Simulation summary

DFT-PBEsol gives Mn substituting for Ir in IrAlF6 [R-3] (1 in 4) an energy of substitution of -4.53 eV.
DFT-PBEsol gives a neutral yttrium vacancy (7-fold site) in monoclinic yttrium copper selenide Y2CuSe [P21/m, #11] (supercell size: 32 atoms) an average DOS within approximately ±0.4 eV of the Fermi level of 0.649 states/eV per atom.
HISS gives tetragonal lithium calcium arsenide LiCaAs [P4/nmm, #129] a calculated energy gap of 2.06 eV.
DFT-HSE06 predicts that the (110) surface plane of monoclinic intermetallic ZrAg5 [C2/m, #12] (11.0 Å thick) (remark: doubtful: it includes the strain energy of another functional's geometry) has a surface formation energy of 1.23 J/m^2.
PET-MAD-S 1.6 (machine-learned potential) predicts that substitutional antimony on the hafnium site in 1T-HfTe2 (on 1 of 9 sublattice sites) (remark: doubtful: it includes the strain energy of another functional's geometry) has an energy of substitution of 3.02 eV.
DFT-HSE06 predicts that a thin (100)-oriented layer of cobalt platinum silicide Co2PtSi2 (with a thickness of about 13 Å, orientation given in the ordered crystal's own axes) has a calculated energy gap of 0.00 eV.
SOGGA gives rhombohedral intermetallic CuAg3Al3 [R3, #146] a calculated energy gap of 0.00 eV.
PET-OMat-S (machine-learned potential) predicts that the (101) surface plane of tetragonal intermetallic VWSn [I4/mmm, #139] (12.5 Å thick) has a surface formation energy of 1.90 J/m^2.